DFT results

- cubic CrAg₂O₄ (space group Fd-3m, No. 227), electrons in the conduction band: r2SCAN with spin–orbit coupling (remark: The undoped crystal's own electrons and holes change the coefficient by 10 μV/K or more up to 10¹⁸ per cm³ at 900 K, and the second set's often at heavier doping and lower temperature too. Those values hang on the gap, and on giving electrons and holes the same relaxation time. r2SCAN usually makes a gap too narrow. HSE06 gives these bands a gap of 2.42 eV) Seebeck coefficient S at T = 900 K and doping concentration 1e+18 cm⁻³ -808 uV/K, Seebeck coefficient S at T = 900 K and doping concentration 1e+19 cm⁻³ -652 uV/K, Seebeck coefficient S at T = 900 K and doping concentration 1e+20 cm⁻³ -454 uV/K, Seebeck coefficient S at T = 900 K and doping concentration 1e+21 cm⁻³ -255 uV/K
- tetragonal SnBeAg₂Se₄ (space group I-4, No. 82), electrons in the conduction band: HSE06 with spin–orbit coupling Seebeck coefficient S at T = 900 K and doping concentration 1e+18 cm⁻³ -412 uV/K, Seebeck coefficient S at T = 900 K and doping concentration 1e+19 cm⁻³ -226 uV/K, Seebeck coefficient S at T = 900 K and doping concentration 1e+20 cm⁻³ -109 uV/K
- Mg2Cd2Te3Se (space group C2), holes: r2SCAN with spin–orbit coupling Seebeck coefficient S at T = 900 K and doping concentration 1e+18 cm⁻³ 681 uV/K, Seebeck coefficient S at T = 900 K and doping concentration 1e+19 cm⁻³ 483 uV/K, Seebeck coefficient S at T = 900 K and doping concentration 1e+20 cm⁻³ 290 uV/K, Seebeck coefficient S at T = 900 K and doping concentration 1e+21 cm⁻³ 122 uV/K
- Sr2GaGeP (space group P21/m), holes: r2SCAN with spin–orbit coupling (remark: The undoped crystal's own electrons and holes change the coefficient by 10 μV/K or more up to 10¹⁸ per cm³ at 300 K, up to 10¹⁹ at 600 K and up to 10²⁰ at 900 K, and the second set's often at heavier doping and lower temperature too. Those values hang on the gap, and on giving electrons and holes the same relaxation time. r2SCAN usually makes a gap too narrow. HSE06 gives these bands a gap of 0.39 eV) Seebeck coefficient S at T = 900 K and doping concentration 1e+18 cm⁻³ 46 uV/K, Seebeck coefficient S at T = 900 K and doping concentration 1e+19 cm⁻³ 63 uV/K, Seebeck coefficient S at T = 900 K and doping concentration 1e+20 cm⁻³ 122 uV/K, Seebeck coefficient S at T = 900 K and doping concentration 1e+21 cm⁻³ 30 uV/K
- tetragonal Sn₂ZnBeAs₄ (space group I-42m, No. 121), electrons in the conduction band: HSE06 with spin–orbit coupling Seebeck coefficient S at T = 900 K and doping concentration 1e+18 cm⁻³ -452 uV/K, Seebeck coefficient S at T = 900 K and doping concentration 1e+19 cm⁻³ -289 uV/K, Seebeck coefficient S at T = 900 K and doping concentration 1e+20 cm⁻³ -138 uV/K
- MgGa2TiO6 (space group R3), holes: r2SCAN with spin–orbit coupling Seebeck coefficient S at T = 900 K and doping concentration 1e+18 cm⁻³ 891 uV/K, Seebeck coefficient S at T = 900 K and doping concentration 1e+19 cm⁻³ 693 uV/K, Seebeck coefficient S at T = 900 K and doping concentration 1e+20 cm⁻³ 494 uV/K, Seebeck coefficient S at T = 900 K and doping concentration 1e+21 cm⁻³ 297 uV/K
- monoclinic ZnH₂S₂O₈ (space group P2₁/c, No. 14), p-type conduction: r2SCAN with spin–orbit coupling Seebeck coefficient S at T = 900 K and doping concentration 1e+18 cm⁻³ 804 uV/K, Seebeck coefficient S at T = 900 K and doping concentration 1e+19 cm⁻³ 606 uV/K, Seebeck coefficient S at T = 900 K and doping concentration 1e+20 cm⁻³ 408 uV/K, Seebeck coefficient S at T = 900 K and doping concentration 1e+21 cm⁻³ 216 uV/K
- monoclinic WZnO₄ (space group P2₁/c, No. 14), electrons in the conduction band: r2SCAN with spin–orbit coupling (remark: The undoped crystal's own electrons and holes change the coefficient by 10 μV/K or more up to 10¹⁸ per cm³ at 900 K, and the second set's often at heavier doping and lower temperature too. Those values hang on the gap, and on giving electrons and holes the same relaxation time. r2SCAN usually makes a gap too narrow. HSE06 gives these bands a gap of 2.03 eV) Seebeck coefficient S at T = 900 K and doping concentration 1e+18 cm⁻³ -622 uV/K, Seebeck coefficient S at T = 900 K and doping concentration 1e+19 cm⁻³ -440 uV/K, Seebeck coefficient S at T = 900 K and doping concentration 1e+20 cm⁻³ -246 uV/K, Seebeck coefficient S at T = 900 K and doping concentration 1e+21 cm⁻³ -71 uV/K
- orthorhombic Bi₂CaO₄ (space group Imma, No. 74), p-type conduction: HSE06 with spin–orbit coupling Seebeck coefficient S at T = 900 K and doping concentration 1e+18 cm⁻³ 736 uV/K, Seebeck coefficient S at T = 900 K and doping concentration 1e+19 cm⁻³ 537 uV/K, Seebeck coefficient S at T = 900 K and doping concentration 1e+20 cm⁻³ 340 uV/K, Seebeck coefficient S at T = 900 K and doping concentration 1e+21 cm⁻³ 147 uV/K
- hexagonal AcBr₃ (space group P6₃/m, No. 176), p-type conduction: HSE06 with spin–orbit coupling Seebeck coefficient S at T = 900 K and doping concentration 1e+18 cm⁻³ 746 uV/K, Seebeck coefficient S at T = 900 K and doping concentration 1e+19 cm⁻³ 548 uV/K, Seebeck coefficient S at T = 900 K and doping concentration 1e+20 cm⁻³ 350 uV/K, Seebeck coefficient S at T = 900 K and doping concentration 1e+21 cm⁻³ 159 uV/K
- rhombohedral AuOF (space group R-3, No. 148), p-type conduction: r2SCAN with spin–orbit coupling (remark: The holes are so heavy that they may hop rather than move in bands, which the calculation assumes) Seebeck coefficient S at T = 900 K and doping concentration 1e+18 cm⁻³ 816 uV/K, Seebeck coefficient S at T = 900 K and doping concentration 1e+19 cm⁻³ 619 uV/K, Seebeck coefficient S at T = 900 K and doping concentration 1e+20 cm⁻³ 421 uV/K, Seebeck coefficient S at T = 900 K and doping concentration 1e+21 cm⁻³ 221 uV/K
- monoclinic Ti₂ThO₆ (space group C2/c, No. 15), electrons in the conduction band: HSE06 with spin–orbit coupling Seebeck coefficient S at T = 900 K and doping concentration 1e+18 cm⁻³ -850 uV/K, Seebeck coefficient S at T = 900 K and doping concentration 1e+19 cm⁻³ -652 uV/K, Seebeck coefficient S at T = 900 K and doping concentration 1e+20 cm⁻³ -454 uV/K, Seebeck coefficient S at T = 900 K and doping concentration 1e+21 cm⁻³ -256 uV/K